Computed values

Calculations on ZnO in the P63mc structure containing 8.8×10²⁰ titanium impurities per cubic centimeter on 2.08% of the zinc lattice positions (periodic array of neutral dopants, at the undoped r2SCAN lattice, no spin-orbit coupling) with TASK on r²SCAN geometries (remark: not checked against measurements) yield a mean energy of the lowest minority-spin Ti d level in the conduction band (above the valence band edge) of 3.98 eV, a bottom of the lowest minority-spin Ti d level in the conduction band (above the valence band edge) of 3.92 eV, a top of the lowest minority-spin Ti d level in the conduction band (above the valence band edge) of 4.08 eV, a filling of the lowest minority-spin Ti d level in the conduction band of 0.0 % and a share on Ti of the lowest minority-spin Ti d level in the conduction band of 76 %.
With TASK on r²SCAN geometries, we obtain for monoclinic β-Ga2O3 (C2/m) with 4.17% of the Ga atoms replaced by Ti (1.6×10²¹ cm⁻³) (periodic array of neutral dopants, site beside 6 O, at the undoped r2SCAN lattice, site symmetry m, no spin-orbit coupling) (remark: not checked against measurements) a mean energy of the lowest minority-spin Ti d level in the conduction band (above the valence band edge) of 6.07 eV, a bottom of the lowest minority-spin Ti d level in the conduction band (above the valence band edge) of 5.90 eV, a top of the lowest minority-spin Ti d level in the conduction band (above the valence band edge) of 6.25 eV, a filling of the lowest minority-spin Ti d level in the conduction band of 0.0 % and a share on Ti of the lowest minority-spin Ti d level in the conduction band of 77 %.